Task: estimate the r²SCAN ΔSCF on r²SCAN+rVV10 geometries result for an N atom (bonded to 2 C, and to 2 Mo of the surface) of intact adsorbed pyridine on O-covered Mo(110) (0.50 ML, threefold sites, 2×1) (at a coverage of 0.89/nm²) (remark: its lab check passed, but had no case like this).
Answer: core-level N 1s binding energy (from the Fermi level, calibrated to one measured line) 399.29 eV